Simulation summary

| Crystal | Case | Method | Remark | Quadrupole coupling C_Q of ⁶⁷Zn [MHz] | Field-gradient asymmetry η |
|---|---|---|---|---|---|
| a-InGaZnO₄ model prepared by cooling at 3 K/ps | Zn atom (bonded to 4 O; 3.39 Å from the defect) at interstitial H (charge -1; as H on metal; nearest metals Zn at 1.6 Å, In at 1.8 Å, In at 3.4 Å, In at 3.4 Å and Zn at 3.4 Å) | DFT (r2SCAN) | such values missed their lab check; a learned potential made the glass; usually not the lowest form at this charge; includes a lasting rearrangement of the glass; the sign means little, as η is near 1 | 18.9 | 0.94 |